DFT results

rev-vdW-DF2 run on 3-layer stack of H-MoTe2 in AbA BcB CaC stacking, stacking read from the bottom up, capitals denote anions, doped in a symmetric double-gate geometry, carrier temperature 300 K, ions clamped, steps taken as upper minus lower vacuum after extrapolating each to halfway between the outermost atomic planes (remark: the same calculation in r2SCAN+rVV10 missed its lab check) finished: Δφ (3×10¹³ electrons/cm²) = -46.4 mV
LDA run on stack of two identically oriented HfSe2 monolayers arranged as AbC AbC, stacking listed bottom to top, anions in uppercase (remark: not checked against measurements) finished: interlayer gap Δz between the interfacial atomic planes = 2.855 Å, rigid-layer shear (C) mode frequency = 17.2 cm-1, rigid-layer LBM frequency = 31.9 cm-1
RPBE//r²SCAN+rVV10 run on (100) silicon with a 2×1 dimer reconstruction and every dimer atom singly F-terminated, etch step (*Si)SnF3 + HF(g) → *SiH + SnF4(g) (HF breaking the last Sn-Si back bond; once the site has reacted with 2 F2; Sn in place of the reacting Si atom), 1.18 nm² slab model (remark: r2SCAN+rVV10 missed its lab check on barriers) finished: activation energy from the adsorbed state = 1.78 eV, TS energy relative to isolated reactants = 1.78 eV
LAK on r²SCAN geometries run on a-Ga2O3, Ga atom (bonded to 5 O; to 6 O without the defect; 2.59 Å from the defect) at interstitial H (charge -1; as H on metal; nearest metals Ga at 1.6 Å, Ga at 1.7 Å, Ga at 2.5 Å, Ga at 2.6 Å and Ga at 3.2 Å) (remark: such values missed their lab check; a learned potential made the glass; usually not the lowest form at this charge) finished: NQCC C_Q for Ga-71 = 16.6 MHz
PBEsol on r²SCAN+rVV10 geometries run on rutile-based superlattice of TiO2 and SiO2 layered parallel to the (001) plane, alternating blocks of 5 and 1 cation planes, no applied stress, C2/m, directions indexed on the ideal rutile cell, taking a ≤ b (remark: not checked against measurements) finished: mean Born effective charge Z*_aa of O = -2.82 e, site-averaged b-axis Born effective charge of oxygen = -2.82 e, mean oxygen Born dynamical charge along c = -3.40 e
r²SCAN+rVV10 run on clean Ru(0001) surface, Cl atom (bonded to 3 Ru of the surface; one of 2 alike) of the adsorbed product of the step TiCl3* → TiCl2* + Cl* (earlier: TiCl4 dissociates at its bond to Cl), 0.99 nm⁻² coverage (remark: the product may have lower forms) finished: shortest Cl–Ru bond length to the surface = 2.47 Å, longest Cl–Ru bond length to the surface = 2.49 Å, perpendicular height above the outermost heavy atom of the adsorbate-free substrate = 1.9 Å
r²SCAN ΔSCF run on amorphous InGaZnO4 of low density (4.75 g/cm³), O atom (neighbours Ga at 1.83 Å (which has 3 O), In at 2.06 Å (6 O), In at 2.13 Å (5 O); 2.73 Å from the defect) at an O vacancy holding two H (charge 0; as two H on metals; the missing O was bonded to 1 In, 1 Ga and 1 Zn; nearest metals Ga at 2.0 Å, Zn at 2.2 Å, In at 2.2 Å, Ga at 3.0 Å and Zn at 3.7 Å) (remark: not checked against measurements; a learned potential made the glass) finished: ΔBE(O 1s) relative to the O mean in the defect-free film = -0.40 eV
HSE06 on r²SCAN+rVV10 geometries run on free-standing (100) slab of monoclinic (P21/c) HfO2 with 6 cation layers, 2 substitutional (NH)_O per 27 Å² of each surface (remark: not checked against measurements; sensitive to the arrangement of H) finished: size of the vacuum-level shift from one face to the other = 0.00 eV, shift in bulk-based ionization potential from the bare-slab value (averaged over both surfaces) = -1.85 eV
ωB97M-V//ωB97X-D3(BJ) run on the gas-phase dissociation SnCl3(OtBu)⁺ → SnCl2(OtBu) + Cl⁺ (remark: not checked against measurements; the ion is at best metastable) finished: E_diss at 0 K = 7.12 eV
ωB97X-D3(BJ) run on gaseous RhCp(py)⁺, doublet, rearranged, cation of: (cyclopentadienyl)(pyridine)rhodium finished: zero-point vibrational energy (ZPVE) = 4.809 eV
RPBE//rev-vdW-DF2 run on acac* + H2O* → Hacac* + OH* on Rh(211), Hacac: acetylacetone (enol), acac: acetylacetonate finished: activation energy relative to the separately adsorbed reactants = 0.22 eV
scalar-relativistic r²SCAN run on pair of neutral F and Lu atoms in vacuum, lowest-energy state found, μ > 0 for Lu(δ+) polarity finished: dipole moment at R = 1.1 Å = -3.30 D, dipole moment at R = 1.2 Å = -2.20 D, dipole moment at R = 1.3 Å = -1.33 D, dipole moment at R = 1.4 Å = -0.64 D, dipole moment at R = 1.5 Å = -0.07 D, dipole moment at R = 1.6 Å = 0.46 D
RPBE + Boltzmann transport run on LaPt (space group Cmcm) (remark: the same calculation in r2SCAN missed its lab check) finished: a-axis phonon-limited resistivity at 295 K = 17.7 micro-ohm cm, electrical resistivity due to phonon scattering at 295 K, current along b = 23.5 micro-ohm cm, phonon-limited electrical resistivity along c at 295 K = 12.7 micro-ohm cm, direction-averaged phonon-limited resistivity at 295 K = 16.9 micro-ohm cm
ωB97X-D3(BJ) run on gaseous CrOCl3, name: trichlorooxochromium finished: largest angle subtended at Cr by Cl and O = 114 degrees
HSE06-D3//r²SCAN+rVV10 run on SiH4 adsorbed on a freestanding MoS2 monolayer with one S vacancy per 16 top-layer S sites, undissociated, 0.72 molecules/nm² (remark: not checked against measurements) finished: ΔE_ads (negative means binding) = -0.30 eV
r²SCAN+rVV10 run on tetragonal (P42/nmc) HfO2 with Sc on 6.25% of the cation sites and compensating vacancies on 1.56% of the O sites, clamped to the polar phase's (111) plane at -2% biaxial strain, in its own lowest orientation, one quasi-random Hf30Sc2O63 cell (remark: the tetragonal cell is distorted, and is tetragonal only on average) finished: mean Z* of Sc = 3.94 e, mean Z* of Hf = 5.18 e, mean Z* of O = -2.59 e
RPBE//r²SCAN+rVV10 run on clean Si(001)-2×1, with one Sn atom just under the site, reaction Si2H6(g) → Si2H5* + H* (dissociative adsorption) at the two atoms of one dimer (bare Si and bare Si), 2.36 nm² cell (remark: r2SCAN+rVV10 missed its lab check on barriers) finished: activation energy from the adsorbed state = 0.08 eV, E_TS relative to separated reactants = 0.26 eV, activation energy of the reverse reaction = 1.84 eV, max(E_j − E_i) over all states i and later states j of the reaction path = 0.26 eV
r2SCAN run on Cl_O defect in a-In-Ga-Zn-O with a cation ratio of In:Ga:Zn = 3:2:1, charge +1, as a chloride ion, with Cl bonded to In at 2.51 Å, Zn at 2.58 Å, In at 2.64 Å (remark: a learned potential made the glass) finished: highest harmonic vibrational frequency of the defect atoms (host fixed) = 270 cm-1, AIM charge q(Cl) of that atom = -0.63 e
PBEsol run on (Zn, Ti)-codoped w-AlN with Zn on 8.33% and Ti on 8.33% of cation sites, (0001) film, in-plane biaxial strain +3%, a single quasi-random Al40Zn4Ti4N48 configuration (remark: not checked against measurements) finished: cell parameter a = 3.239 Å, cell length c = 4.866 Å
r²SCAN+rVV10 run on otherwise H-covered Ge(110), loss peak (mostly the Ge-H stretch of GeH bonded to three Ge) in the infrared difference spectrum (after less before, reacting groups only, field normal to the surface, 20 cm-1 line width) of the step GeH3* → GeH* + H2(g) (at two bonded surface atoms (Ge-GeH3 and Ge-H)), 1.4 nm² cell (remark: the product may have lower forms) finished: harmonic vibrational wavenumber ν̃ = 2044 cm-1
r²SCAN+rVV10 run on free-standing (001) slab of polar orthorhombic (Pca21) ZrO2 with 6 cation layers, polarization axis c, -1.5% applied biaxial strain, 1 OH⁻ bound to the positively poled surface and as many H⁺ to the negatively poled one per 26 Å² cell (remark: not checked against measurements) finished: (d_1,2 − d_bulk)/d_bulk for cation planes numbered from the +P face = -3.4 %, (d_2,3 − d_bulk)/d_bulk for cation planes numbered from the +P face = -0.4 %, (d_3,4 − d_bulk)/d_bulk for cation planes numbered from the +P face = -0.4 %, (d_4,5 − d_bulk)/d_bulk for cation planes numbered from the +P face = 0.4 %, (d_5,6 − d_bulk)/d_bulk for cation planes numbered from the +P face = -0.9 %
PBEsol ΔSCF on r²SCAN+rVV10 geometries run on amorphous SiO2 with a surface Si-CH3 density of 4.1 nm⁻², F atom (bonded to Si of the surface) of reacted XeF2 (split into Xe (with no bond to the surface), CH3F (with CH3 from the slab, with no bond to the surface) and F (on Si)), 0.69 nm⁻² coverage (remark: its lab check passed, but had no case like this; one small patch, and a learned potential made the glass; other products may be lower) finished: F 1s XPS binding energy referred to the vacuum level of the surface before adsorption and calibrated to a single measured peak = 691.54 eV
rev-vdW-DF2 run on CHCHCHCCH on Al-terminated RuAl(100) finished: shortest interfacial C–Al bond, adsorbate C to surface Al = 1.97 Å, shortest interfacial C–Ru bond, adsorbate C to surface Ru = 2.46 Å, largest C-H bond length inside the adsorbate = 1.14 Å, longest C-C bond length in the adsorbate = 1.45 Å
PBEsol ΔSCF on HSE06 geometries run on SiO2 on unstrained Si0.5Ge0.5(001), mean line of the regular Ge atoms inside the Si0.5Ge0.5 in a stack (remark: one small model of the interface; the alloy is an ordered stand-in) finished: Ge 2p binding energy measured from the Si0.5Ge0.5 valence-band maximum minus that of gaseous GeH4 measured from the vacuum level = -7.42 eV